Simulation summary

Calculations on an O atom (bonded to 2 In and 2 Zn; 3.13 Å from the defect) at an O vacancy holding one H (charge +1; as H on metal; the missing O was bonded to 2 In, 1 Ga and 1 Zn; nearest metals Ga at 1.6 Å, Zn at 2.0 Å, In at 2.2 Å, In at 2.6 Å and Zn at 3.3 Å) in melt-quenched amorphous InGaZnO₄ (quench rate 3 K/ps) with LAK on r2SCAN geometries (remark: such values missed their lab check; a learned potential made the glass) yield a quadrupole coupling C_Q of ¹⁷O of -1.44 MHz.